First-principles data

monoclinic Pd7MgSb2As2 [C2/m], neutral Vac_Pd defect (12-fold site), supercell size: 48 atoms, reference: pure elements by r2SCAN -> E_f 1.55 eV
Pt2Pd7 [P-62m], neutral Pt vacancy, 27-atom cell, Pd-rich by PBEsol -> E_f 1.61 eV
LaNiO3 [Imma], neutral Li interstitial, 40-atom cell, from the pure elements by PBEsol (remark: doubtful) -> E_f 0.49 eV
trigonal ZrHf3Se3Te5 [P3m1], neutral Vac_Se defect (site 1 of 3), supercell size: 48 atoms, reference: pure elements by rev-vdW-DF2 (remark: doubtful: it includes the strain energy of another functional's geometry) -> E_f 4.26 eV
tetragonal Pd6NbMg [P4/mmm], neutral Mg_Nb defect, supercell size: 32 atoms, reference: pure elements by HSE06 (remark: doubtful: it includes the strain energy of another functional's geometry) -> E_f 0.43 eV
trigonal Ni2CoHf2Si4 [P3m1], neutral Si_i defect, supercell size: 36 atoms, reference: pure elements by PBEsol -> E_f -1.11 eV
tetragonal SnAl3Hf12 [P4/mmm], neutral Vac_Hf defect (site 1 of 5), supercell size: 32 atoms, reference: pure elements by r2SCAN-L (remark: doubtful: it includes the strain energy of another functional's geometry) -> E_f 2.00 eV
tetragonal Pd9VTi2 [P4/mmm], neutral Va_Pd defect (site 4 of 4), supercell size: 48 atoms, reference: pure elements by PBEsol -> E_f 2.28 eV
Pb8S3SeTe4 [R-3m], neutral Pb vacancy (next to 3 S and 3 Te), 32-atom cell, from the pure elements by PBEsol -> E_f 2.19 eV
Ga6P2As3Sb [Pmm2], neutral P vacancy, 24-atom cell, from the pure elements by r2SCAN+D3(BJ) -> E_f 3.54 eV
tetragonal ScMg2Ge [P4/mmm], neutral Mg_Ge defect, supercell size: 32 atoms, reference: pure elements by LDA (remark: doubtful: it includes the strain energy of another functional's geometry) -> E_f 1.37 eV
orthorhombic Tl3NaBr4 [Cmmm], neutral Vac_Tl defect (site 2 of 2), supercell size: 32 atoms, reference: pure elements by MS1 (remark: doubtful: it includes the strain energy of another functional's geometry) -> E_f 1.75 eV